Simulation summary

HSE06+D3(BJ)-ATM run on tetragonal SnSiO4(100) (P-42_1m, #113), 9.1 Å thick layer finished: ionization potential (IP) = 8.6 eV
GGA-PBEsol run on diamond cubic silicon(111), H-capped slab of thickness 12.6 Å finished: ionization potential (IP) = 4.7 eV